{"compound": "monoclinic V5Se8", "space_group": "C2/m, No. 12", "system": "neutral Se_V defect (site 1 of 3), 26-site supercell, μ_Se at the Se-rich limit", "method": "SevenNet-0 (machine-learned potential)", "E_f [eV]": 0.38}
{"compound": "monoclinic Na4FeO3", "space_group": "Cc, No. 9", "system": "neutral V_Na defect (site 4 of 4), 32-atom supercell, referenced to the pure elements", "method": "PBEsol", "E_f [eV]": 1.13}
{"compound": "cubic Nb2VMo", "space_group": "F-43m, No. 216", "system": "neutral antisite vanadium on the niobium sublattice (next to 4 Mo and 4 Nb), 32-atom supercell, referenced to the pure elements", "method": "vdW-DF-C09", "remark": "doubtful: it includes the strain energy of another functional's geometry", "E_f [eV]": 0.15}
{"compound": "CaAuAl", "space_group": "Pnma", "system": "neutral Al-on-Ca antisite, 24-atom cell, from the pure elements", "method": "optB88-vdW", "remark": "doubtful: it includes the strain energy of another functional's geometry", "E_f [eV]": 1.54}
{"compound": "TaRh2Ni", "space_group": "P4/mmm", "system": "neutral Ni vacancy, 32-atom cell, from the pure elements", "method": "HSE06", "remark": "doubtful: it includes the strain energy of another functional's geometry", "E_f [eV]": 2.29}
{"compound": "BaCuSi2O6", "space_group": "I4/mmm", "system": "neutral Si vacancy, 40-atom cell, from the pure elements", "method": "r2SCAN+D4", "E_f [eV]": 12.84}
{"compound": "monoclinic Ta2Nb3C4", "space_group": "C2/m, No. 12", "system": "neutral Nb_Ta defect, 27-atom supercell, referenced to the pure elements", "method": "PBEsol", "E_f [eV]": -0.04}
{"compound": "monoclinic MnAuO3", "space_group": "P21/m, No. 11", "system": "neutral H_i defect, 30-atom supercell, referenced to the pure elements", "method": "vdW-DF-cx", "remark": "not the ground state; doubtful: it includes the strain energy of another functional's geometry", "E_f [eV]": -0.67}
{"compound": "orthorhombic Ta2Nb6AsP7", "space_group": "Amm2, No. 38", "system": "neutral V_Nb defect (site 4 of 4), 32-atom supercell, referenced to the pure elements", "method": "PET-MAD-S 1.6 (machine-learned potential)", "E_f [eV]": 2.88}
{"compound": "trigonal In5GaAs3Sb3", "space_group": "P3m1, No. 156", "system": "neutral V_In defect (site 1 of 5), 36-atom supercell, referenced to the pure elements", "method": "HSE06", "remark": "doubtful: it includes the strain energy of another functional's geometry", "E_f [eV]": 2.48}
{"compound": "KBr3", "space_group": "R-3m", "system": "neutral K vacancy, 32-atom cell, Br-rich", "method": "LDA", "remark": "doubtful: it includes the strain energy of another functional's geometry", "E_f [eV]": -0.30}
{"compound": "tetragonal CaAg2Ga2", "space_group": "P4/nmm, No. 129", "system": "neutral N_i defect, 30-atom supercell, referenced to the pure elements", "method": "SOGGA", "remark": "doubtful: it includes the strain energy of another functional's geometry", "E_f [eV]": 0.33}
{"compound": "Ti2Ni3Cu", "space_group": "P-3m1", "system": "neutral Ni-on-Ti antisite, 36-atom cell, from the pure elements", "method": "HSE06", "remark": "doubtful: it includes the strain energy of another functional's geometry", "E_f [eV]": 0.24}
{"compound": "trigonal Ta4WC2N3", "space_group": "P3m1, No. 156", "system": "neutral V_N defect (site 3 of 3), 40-atom supercell, referenced to the pure elements", "method": "MACE-MPA-0 (machine-learned potential)", "E_f [eV]": 1.88}
{"compound": "rhombohedral Ti5Al2N3", "space_group": "R-3m, No. 166", "system": "neutral Al_N defect (site 1 of 2), 40-atom supercell, referenced to the pure elements", "method": "PBEsol", "E_f [eV]": 8.82}
{"compound": "monoclinic Ba3Mg2In7", "space_group": "C2/m, No. 12", "system": "neutral V_Mg defect, 36-atom supercell, referenced to the pure elements", "method": "SevenNet-0 (machine-learned potential)", "E_f [eV]": 0.36}